SrMnHfN3 (space group P2_1/m, #11) / r2SCAN shifted to the HSE06 gap / refractive index at 589 nm (at 26° from a) 2.52 / refractive index at 589 nm (at 40° from c) 3.68 / refractive index at 589 nm (along b) 4.18
Ba3PbSn2O9 (space group P-3m1, #164) / r2SCAN / volume 14.6 Å³/atom
HfIr3Ga2 (space group P4/mmm), 193Ir Mössbauer spectrum / r2SCAN / mean isomer shift against Ir metal -0.33 mm/s
Mg3Pt4Ge4 (space group Immm) / r2SCAN / reflectance (450 nm) 53 % / reflectance (550 nm) 58 % / reflectance (633 nm) 57 % / reflectance (650 nm) 57 %
Sr2PdZn4Ge3 (space group P-4m2) / r2SCAN / mean interband ε2 from 800 to 2500 nm 20
MgNiCu4Zn2 (space group P4/mmm) / r2SCAN / states at the Fermi level 0.37 per eV per atom
Cs2Au2VTe4 (space group C222, #21) / r2SCAN+rVV10 / mean Bader charge (Cs) 0.77 e / mean Bader charge (Au) -0.33 e / mean Bader charge (V) 1.19 e / mean Bader charge (Te) -0.52 e
C9H16N2O3 (space group P-1) / r2SCAN+rVV10 / mean Bader charge (C) 0.52 e / mean Bader charge (H) 0.12 e / mean Bader charge (O) -1.29 e / mean Bader charge (N) -1.34 e
BaPd2SnS4 (space group C2, #5) / r2SCAN / electron effective mass 0.71 m_e
Zn4Ga4Sn (space group C2/m, #12) / r2SCAN / interband ε2 (0.5 eV) 156 / interband ε2 (0.75 eV) 82 / interband ε2 (1 eV) 57 / interband ε2 (1.25 eV) 49 / interband ε2 (1.5 eV) 43 / interband ε2 (2 eV) 27
Sc4Bi2SbSe (space group P2/m) / r2SCAN+rVV10 / permittivity at 633 nm (ε1) 7.9 / permittivity at 633 nm (ε2) 13
La3Ru2Pd2Ge4 (space group Immm, #71) / r2SCAN / formation energy -0.90 eV/atom
SrMgRhZn2 (space group P4/mmm, #123) / r2SCAN / mean Bader basin volume (Sr) 21.8 Å³ / mean Bader basin volume (Mg) 10.8 Å³ / mean Bader basin volume (Rh) 34.8 Å³ / mean Bader basin volume (Zn) 23.6 Å³
MgFe6P4 (space group P-6m2) / r2SCAN / volume 12.0 Å³/atom
CaLa2Mg (space group Immm, #71) / r2SCAN / mean Bader basin volume (Ca) 18.9 Å³ / mean Bader basin volume (La) 41.4 Å³ / mean Bader basin volume (Mg) 37.7 Å³
Pd2Pt3Cu3 (space group C2/m) / r2SCAN / states at the Fermi level 0.82 per eV per atom
Na2Ba4W2O11 (space group Amm2, #38) / r2SCAN shifted to the HSE06 gap / onset of direct absorption at 1 per μm 4.99 eV / computed onset above band gap 0.14 eV / onset of direct absorption at 10 per μm 5.22 eV / direct absorption at 589 nm 0.00 per μm / efficiency of an ideal solar cell 0.5 μm thick by direct absorption 0.0 %
ScTe (space group Fm-3m, #225) / r2SCAN+rVV10 / reflectance (450 nm) 23 % / reflectance (550 nm) 10 % / reflectance (633 nm) 28 % / reflectance (650 nm) 33 %
Sr2Ga3Al4Ge (space group P-4m2, #115) / r2SCAN / interband ε2 (3 eV) 21 / interband ε2 (5 eV) 5.0
Ca6AsP2Br3 (space group C2/m, #12) / r2SCAN+rVV10 / electron mass (along a) 0.46 m_e / electron mass (along b) 0.46 m_e / electron mass (normal to the ab plane) 0.50 m_e
Ti2RhAl3 (space group P6_3/mmc, #194) / r2SCAN / permittivity at 633 nm (ε1) -3.1 / permittivity at 633 nm (ε2) 24
V3Mn4Fe (space group P4/mmm, #123) / r2SCAN / site moments (Fe) 3.04 μB
ScZr2B6 (space group P6/mmm, #191) / r2SCAN / states at the Fermi level 0.17 per eV per atom
Pb2AsI (space group R-3m) / r2SCAN+rVV10 / mean Bader basin volume (Pb) 28.0 Å³ / mean Bader basin volume (As) 30.9 Å³ / mean Bader basin volume (I) 43.5 Å³
Cr2GeN (space group R-3m, #166) / r2SCAN / electrons per atom (filled shells, Cr 3d) 4.8 / band centre from the Fermi level (filled shells, Cr 3d) -2.58 eV / electrons per atom (filled shells, Ge 4s) 1.4 / band centre from the Fermi level (filled shells, Ge 4s) -9.04 eV / electrons per atom (filled shells, Ge 4p) 2.8 / band centre from the Fermi level (filled shells, Ge 4p) -3.87 eV
C16H16CaO5S (space group Cmc2_1, #36) / r2SCAN+SOC / valence spin splitting 0.00 meV / conduction spin splitting 0.00 meV
Ni4CuZn (space group Cmmm, #65) / r2SCAN / resistivity times mean free path along worst axis 13.5 ×10⁻¹⁶ Ω m²
CrSbS (space group P2_13, #198) / r2SCAN / electrons per atom (filled shells, S 3p) 4.6 / band centre from the valence band top (filled shells, S 3p) -3.88 eV
Mg8RuPt2 (space group Immm) / r2SCAN / resistivity times mean free path along worst axis 26.2 ×10⁻¹⁶ Ω m²
Pb4Pt2Sb2O13 (space group Imm2, #44) / HSE06 / computed least direct gap 1.34 eV / computed band gap with spin-orbit coupling 1.20 eV / computed least direct gap with spin-orbit coupling 1.20 eV
C3H9IN6O (space group P-1) / HSE06 / computed band gap 4.65 eV
FrCs8 (space group I4/mmm, #139) / r2SCAN / electrons per atom (filled shells, Cs 5p) 6.0 / band centre from the Fermi level (filled shells, Cs 5p) -11.28 eV